clean RuAl(110) surface, surface Ru atom (bonded to 6 Al and 4 Ru, and to 2 C and Co of the adsorbate; 0.1 Å above the adsorbate-free surface's top heavy atom) beside reacted dicobalt hexacarbonyl tert-butylacetylene (split into C10H9Co2O4 (on Al and Ru), 2 × CO (on Ru) and H (on Ru)), coverage 1.00 per nm²
functional: r2SCAN+rVV10
remark: other products may be lower
d_min(Ru–Al): 2.54 angstrom
max. Ru-Al bond distance: 2.70 angstrom
lower end of the Ru–Ru bond-length range: 2.93 angstrom
maximum bond distance r_max(Ru–Ru): 3.08 angstrom
minimum substrate–adsorbate bond length d(Ru–C): 2.06 angstrom
maximum Ru–C bond distance to the adsorbate: 2.09 angstrom